- hexagonal Cu6 Ir1 Rh1 (P-6m2): r2SCAN density of states within about 0.2 eV of the Fermi level 0.834 states/eV per atom
- cubic Cu1 Sc1 (Pm-3m), constrained to the YCu lattice: PBEsol density of states within about 0.2 eV of the Fermi level 0.814 states/eV per atom, mean Fermi velocity 4.294 10⁵ m/s, Drude plasma energy (mean over directions) 4.658 eV, resistivity times mean free path, ρλ (mean over directions) 10.94 10⁻¹⁶ Ω m²
- L11 PtCu, at a pressure of 3 GPa: PBEsol density of states within about 0.2 eV of the Fermi level 0.413 states/eV per atom, mean Fermi velocity 7.568 10⁵ m/s
- hexagonal WN (P-6m2), constrained to the WC lattice: AM05 density of states within about 0.2 eV of the Fermi level 0.490 states/eV per atom, mean Fermi velocity 7.175 10⁵ m/s
- cubic Cu1 Sc1 Sn1 (F-43m): SCAN density of states within about 0.2 eV of the Fermi level 0.148 states/eV per atom
- hexagonal Cd1 Te1 (P63/mmc): PBEsol density of states within about 0.2 eV of the Fermi level 0.246 states/eV per atom, mean Fermi velocity 4.870 10⁵ m/s, energy relative to the zinc blende structure 154.8 meV/atom
- tetragonal Ir2 Pt1 Rh1 (P4mm): PBEsol density of states within about 0.2 eV of the Fermi level 1.051 states/eV per atom, mean Fermi velocity 4.951 10⁵ m/s, shear modulus (Hill average) 179.3 GPa, Young's modulus (Hill average) 456.3 GPa, elastic constant C11 618.5 GPa, elastic constant C12 159.5 GPa
- orthorhombic Ba1 Ge1 (Cmcm), constrained to the BaSi lattice: r2SCAN density of states within about 0.2 eV of the Fermi level 0.288 states/eV per atom
- AuCu3-type YIn3 (Pm-3m): rev-vdW-DF2 density of states within about 0.2 eV of the Fermi level 0.439 states/eV per atom, mean Fermi velocity 7.449 10⁵ m/s
- tetragonal Ba1 P2 Pd2 (I4/mmm): LDA density of states within about 0.2 eV of the Fermi level 0.391 states/eV per atom, shear modulus (Hill average) 53.24 GPa, Young's modulus (Hill average) 138.2 GPa, elastic constant C11 174.7 GPa, elastic constant C12 84.67 GPa, elastic constant C13 84.34 GPa
- WC-type NbN (P-6m2): PBE density of states within about 0.2 eV of the Fermi level 0.115 states/eV per atom
- YC2 (P6/mmm): LDA density of states within about 0.2 eV of the Fermi level 0.404 states/eV per atom, mean Fermi velocity 6.373 10⁵ m/s